r2SCAN shifted to the HSE06 gap predicts that LiMg6ScO8 (P4/mmm) has a refractive index at 589 nm (across c) of 1.76 and a refractive index at 589 nm (along c) of 1.75.
r2SCAN gives ordered Hf0.5Zr1.5Pt (P4mm) a permittivity at 633 nm (ε1) of -4.4 and a permittivity at 633 nm (ε2) of 31.